DFT results

Crystal & Symmetry & Case & Method & Remark & Result \\
\hline
α-Al2O3 & R-3c & C on O's site next to N on O's site, charge +1, spin 1, about C1 symmetry, nucleus: Al with 4 O at 1.75 to 2.18 Å, 1 N at 1.90 Å and 1 C at 2.02 Å, 2.02 Å from the atom with the most spin & hybrid DFT (HSE06) & the ground state is unsure & net spin on the atom (in its Voronoi cell) 0.061 electrons; net s spin on the atom (in its PAW sphere) -0.004 electrons; net p spin on the atom (in its PAW sphere) 0.015 electrons; net d spin on the atom (in its PAW sphere) 0.024 electrons \\
diamond cubic Si & Fd-3m & Mg on Si's site, charge 0, spin 1, about C3v symmetry, nucleus: Si with 4 Si at 2.35 to 2.36 Å, 5.81 Å from the atom with the most spin, mean of 6 alike & hybrid DFT (HSE06) & - & net spin on the atom (in its Voronoi cell) 0.015 electrons; net s spin on the atom (in its PAW sphere) 0.001 electrons; net p spin on the atom (in its PAW sphere) 0.006 electrons; net d spin on the atom (in its PAW sphere) 0.001 electrons \\
β-Si₃N₄ & No. 176 & Oᵢ-Oᵢ, charge -1, spin 1/2, about C1 symmetry, nucleus: Si with 1 O at 1.59 Å and 3 N at 1.69 to 1.71 Å, 1.71 Å from the atom with the most spin & DD-PBE0 on HSE06 geometries & - & net spin on the atom (in its Voronoi cell) -0.001 electrons \\
4H-SiC & - & F(C)-N(C), 4H polytype, charge -1, spin 1/2, on the hexagonal site of C and the quasi-cubic site of C, about C1 symmetry, nucleus: Si with 3 C at 1.88 to 1.96 Å and 1 F at 2.01 Å, with the most spin & PBEsol on HSE06 geometries & - & net spin on the atom (in its Voronoi cell) 0.212 electrons \\